Simulation summary

Formula, Theory, Remark, Fraction of Sn with CN = 4 [%], Fraction of Sn with CN = 5 [%], Fraction of Sn with CN = 6 [%]
amorphous gallium tin zinc oxide with Ga:Sn:Zn = 1:2:4, r2SCAN, a learned potential made the glass; not checked against measurements, 2, 28, 71